Formula; Space group; Theory; Density of states within about 0.4 eV of the Fermi energy [states/eV per atom]
monoclinic Au8Zn2Sn; C2/m; WC; 0.267